HfSi2O6 [C2/c], (100) surface
functional: r2SCAN
γ_surf: 1.12 J/m²